Simulation summary

- c-BAs: r²SCAN+rVV10 static dielectric constant 9.4